TiNi2In in Fm-3m (+1.5% biaxial strain in the (001) plane) was studied in LAK, where its electronic density of states near the Fermi level (within about 0.2 eV) equals 0.816 states/eV per atom and its mean magnitude of the group velocity on the Fermi surface equals 2.899 10⁵ m/s.
Within HSE06, CaB6 in Pm-3m (+2.4% biaxial strain in the (110) plane, other dimensions held) (remark: doubtful: the step to a band edge, which was taken from another method's bands, may not hold here) is found to have a calculated VBM–CBM gap of 0.54 eV. Measurements on unstrained CaB6 (Pm-3m) find a band gap of 1.0 eV (at X point, approximate, ARPES).